Simulation summary

compound; space group; system; theory; average electron effective mass [m_e]
Ge2N2O; Cmc21; +0.5% biaxial strain in the (001) plane; PBEsol; 0.32